{"compound": "NiCu3In2", "space_group": "P-3m1, No. 164", "method": "BLYP", "N(E) within ~0.2 eV of EF [states/eV per atom]": 0.321}
{"compound": "ordered Sn0.1Si0.9", "space_group": "R3m, No. 160", "system": "on the lattice of GeSi9", "method": "rev-vdW-DF2", "N(E) within ~0.2 eV of EF [states/eV per atom]": 0.085}